Computed values

Calculations on Mn substituting for Mo in NbMoCN [P-6m2] (1 in 8) with r²SCAN yield an a-axis lattice constant of 2.946 Å, a c lattice constant of 11.34 Å, an average bond length at the dopant site (6 nearest neighbors) of 2.152 Å and a relative change in mean atomic volume of -0.705 %.

With LDA, we obtain for a neutral H interstitial in Sc2MnPt9 [P4/mmm] (24-atom cell, from the pure elements) (remark: doubtful: it includes the strain energy of another functional's geometry) an energy of formation of -0.09 eV.